DFT results

At the transition-state theory on r2SCAN+rVV10 (no better than guessing on published processes) level, the initial uptake of Hf(NO3)4 with no inhibitor on clean TiN(100) vs. a-SiO2 with 4.1 OH/nm² (p_precursor = 10 Pa) (remark: this method missed its lab check on sticking probabilities; first steps on ideal surfaces, not a film's selectivity; one patch of a glass that a learned potential made; the slab has a lower form; this approach missed its lab check on selectivity; uptake on TiN(100) may be too high) shows a lg of the uptake rate on TiN(100) relative to that on SiO2, at 250 °C of 2.6 and a lg of the uptake rate on TiN(100) relative to that on SiO2, at 350 °C of 3.2.